DFT results

[RPBE on r2SCAN geometries] V at an Ru site in a-Ru50Ti50, mean over sites (remark: the same calculation in r2SCAN missed its lab check; a learned potential made the glass; sites were chosen for an easy hop of the host's atom): activation energy of the vacancy hop relative to Ru's own (barrier difference less binding) = 0.07 eV
[r2SCAN] Be substituting for Ru in amorphous Ru50Zr50, mean over sites (remark: this method missed its lab check; a learned potential made the glass; sites were chosen for an easy hop of the host's atom): activation energy of the vacancy hop relative to Ru's own (barrier difference less binding) = 0.59 eV